{"formula": "monoclinic hafnium dioxide", "sg": "P21/c", "case": "substitutional Au impurity at the Hf site, N↑ − N↓ equivalent to 1 μB at q = -4 and 0 μB at q = -5", "xc": "HISS + one-dimensional multiphonon theory with HSE06 coupling", "remark": "it has rearranged away from the named sites; one charge is never the lowest (negative U); an unsure charge correction; other routes probably dominate; the repulsion is overstated; such values missed their lab check badly, and real capture can be far faster", "direct multiphonon capture cross-section at 300 K (electron capture at charge -4) [cm²]": 1.4e-22}